[r2SCAN] In2O3 (Ia-3) with Ga on 1.56% of the In sites (4.8×10²⁰ cm⁻³), periodic array of neutral dopants, site beside 6 O, at the undoped r2SCAN lattice, site symmetry -3 (remark: not checked against measurements; another form is close in energy, and other methods may prefer it): mean nearest-neighbor distance of Ga = 2.049 Å, displacement of Ga from the lattice site = 0.00 Å, mean nearest-neighbor distance of the replaced atom in the undoped host = 2.183 Å, mean linear lattice strain if the cell were freed = -0.134 %, linear lattice strain per dopant density = -2.80 Å³, computed change in the band gap from the dopants' lattice strain alone = 0.023 eV
[r2SCAN] bulk Si (Fd-3m) containing Ga_Si defects at a site fraction of 1.85% (9.2×10²⁰ cm⁻³), periodically repeated neutral impurity with -43m point symmetry, at the pure host's r2SCAN lattice constants (remark: not checked against measurements): mean nearest-neighbor distance of Ga = 2.379 Å, displacement of Ga from the lattice site = 0.00 Å, mean nearest-neighbor distance of the replaced atom in the undoped host = 2.357 Å
[r2SCAN] 3C-SiC (F-43m) with Ga on 6.25% of the Si sites (3.0×10²¹ cm⁻³), periodic array of neutral dopants, at the undoped r2SCAN lattice, site symmetry -43m (remark: not checked against measurements): mean nearest-neighbor distance of Ga = 1.997 Å, displacement of Ga from the lattice site = 0.00 Å, mean nearest-neighbor distance of the replaced atom in the undoped host = 1.887 Å
[r2SCAN] bulk Ge (Fd-3m) containing Ga_Ge defects at a site fraction of 0.781% (3.4×10²⁰ cm⁻³), periodically repeated neutral impurity with -43m point symmetry, at the pure host's r2SCAN lattice constants (remark: not checked against measurements): mean nearest-neighbor distance of Ga = 2.430 Å, displacement of Ga from the lattice site = 0.00 Å, mean nearest-neighbor distance of the replaced atom in the undoped host = 2.458 Å